DFT results

Within r²SCAN+rVV10, RuO4 adsorbed on a full inhibitor layer of methanethiol (bound by MeSH → CH3S* + ½ H2; 6.3 per nm²), less one molecule per cell, on clean Ru(0001) (slab cell with a surface area of 1.57 nm²) (remark: the inhibitors move aside, over an unknown barrier) is found to have a shortest oxygen–ruthenium distance, from the molecule to the surface of 1.98 Å, a height of the precursor Ru atom above the topmost heavy atom of the undisturbed layer of -0.2 Å and a Bader net charge of the adsorbate of -1.38 e.